DFT results

SiBr₄ + CH₃OH → SiBr₃OCH₃ + HBr protolysis transition state in the gas phase, S = 0 pathway | ωB97X-D3(BJ) | bond-forming H···Br distance 1.85 Å | Mayer bond index for the forming H-Br bond 0.38
the transition state of the gas-phase protolysis TaBr5 + CH3OH → Ta(CH3O)Br4 + HBr, singlet path | ωB97X-D3(BJ) | bond-forming H···Br distance 1.55 Å | Mayer bond index for the forming H-Br bond 0.71